First-principles data

Compound; Case; Theory; Remark; Computed change in the band gap on doping (between the host-like band edges) [eV]
In2O3 (Ia-3) with Se on 1.04% of the O sites (4.8×10²⁰ cm⁻³); periodic array of neutral dopants, at the undoped r2SCAN lattice, no spin-orbit coupling; DFT (r2SCAN); "the same calculation in HSE06 missed its lab check; other states lie between the host-like edges"; 0.052
Ge-doped In2O3 (Ia-3, 4.8×10²⁰ cm⁻³, 1.56% of In sites substituted); uncharged dopants in a regular array, each next to 6 oxygen atoms, r2SCAN lattice as before doping, point symmetry -3 at the dopant, SOC ignored; TASK on r2SCAN geometries; "the same calculation in HSE06 missed its lab check; another form is close in energy, and other methods may prefer it"; -0.074
AlP (F-43m) with Se on 3.12% of the P sites (7.6×10²⁰ cm⁻³); periodic array of neutral dopants, at the undoped r2SCAN lattice, no spin-orbit coupling; DFT (r2SCAN); the same calculation in HSE06 missed its lab check; 0.013
InAlP2 (P-4m2) with C on 12.5% of the In sites (1.4×10²¹ cm⁻³); ordered alloy, periodic array of neutral dopants, at the undoped r2SCAN lattice, site symmetry m, no spin-orbit coupling; DFT (r2SCAN); "not checked against measurements; another form is close in energy, and other methods may prefer it; other states lie between the host-like edges"; -0.046